First-principles data

- BaO9Sr2Ti3 (P4/mmm, #123): HSE06 computed direct gap E_g,dir 3.518 eV
- Hg2O (mercurous oxide) (Pn-3m, #224), at 2 GPa: MACE-MPA-0 (machine-learned potential) cell volume per atom 23.2 Å³ per atom